According to r²SCAN, Au3SbS3 (R3c) has a binding energy of a hydrogen-like acceptor of 65.6 meV, an orbital radius of a hydrogen-like acceptor of 9.0 Å, a binding energy of a hydrogen-like donor of 34.7 meV, an orbital radius of a hydrogen-like donor of 16.8 Å and a static permittivity that screens a point charge of 12.3.
In the lab, BeTe (zinc blende, F-43m) shows a band gap of 2.8 eV (300 K, indirect, optical reflection). At the HSE06 with spin-orbit coupling level, BeTe (P42/mnm) shows a calculated band gap of 2.34 eV.
At the r²SCAN level, Ti$_2$TaO$_3$ (P4/mmm, no. 123) shows a formation energy of -2.52 eV per atom.
At the r²SCAN level, the (10-11) surface of Pt3GaGe5 (P3m1) shows a surface energy of 0.70 J/m².